DFT results

CuRh2Ir2 [No. 8] (at 20 GPa) was studied in DFT-PBEsol, where its electronic DOS in a window of about ±0.2 eV centered on the Fermi energy equals 0.894 states/eV per atom.
Nb2W3 [R-3m] was studied in DFT (LDA), where its electronic DOS in a window of about ±0.2 eV centered on the Fermi energy equals 0.485 states/eV per atom.
Within DFT-PBEsol, SnIn2Sr3Ge [No. 44] (on the lattice of Sr3Al2SnGe) is found to have an electronic DOS in a window of about ±0.2 eV centered on the Fermi energy of 0.297 states/eV per atom.
Within HISS, AlZnRh2 [No. 225] (+1% uniaxial strain along [001]) is found to have an electronic DOS in a window of about ±0.2 eV centered on the Fermi energy of 0.200 states/eV per atom, an avg. Fermi velocity vF of 10.90 10⁵ m/s, an energy difference ΔE with respect to the unstrained lattice of 0.994 meV/atom and a uniaxial stress σ (positive in tension) of 2.494 GPa.
Within DFT-r2SCAN, Zr3MgN [No. 47] (-2.4% uniaxial strain along [100]) is found to have an electronic DOS in a window of about ±0.2 eV centered on the Fermi energy of 0.572 states/eV per atom, an energy difference ΔE with respect to the unstrained lattice of 7.227 meV/atom and a uniaxial stress σ (positive in tension) of -4.832 GPa.
Ti2MoAu [P4/mmm] was studied in DFT-HSE06, where its electronic DOS in a window of about ±0.2 eV centered on the Fermi energy equals 0.618 states/eV per atom and its avg. Fermi velocity vF equals 4.007 10⁵ m/s.
Co3WTi4 [No. 123] was studied in DFT-HSE06, where its electronic DOS in a window of about ±0.2 eV centered on the Fermi energy equals 0.614 states/eV per atom, its stiffness matrix element C11 equals 213.2 GPa, its stiffness matrix element C12 equals 282.1 GPa, its stiffness matrix element C13 equals 104.7 GPa, its stiffness matrix element C33 equals 356.5 GPa and its stiffness matrix element C44 equals 67.71 GPa.
Ni3AuIn4 [Im-3m] was studied in PBEsol+SOC, where its electronic DOS in a window of about ±0.2 eV centered on the Fermi energy equals 0.392 states/eV per atom.
Within r2SCAN+rVV10, Hf4Al3 [P6/mmm] is found to have an electronic DOS in a window of about ±0.2 eV centered on the Fermi energy of 0.358 states/eV per atom.
Within DFT-PBEsol, Li7Ni [No. 225] (on the lattice of NiAg7) is found to have an electronic DOS in a window of about ±0.2 eV centered on the Fermi energy of 0.437 states/eV per atom and a maximum local spin moment of 0.000 μ_B.
Within DFT-PBEsol, Ga3La2Ca [No. 123] is found to have an electronic DOS in a window of about ±0.2 eV centered on the Fermi energy of 0.812 states/eV per atom.
CoMn5 [No. 189] was studied in OFR2, where its electronic DOS in a window of about ±0.2 eV centered on the Fermi energy equals 1.221 states/eV per atom.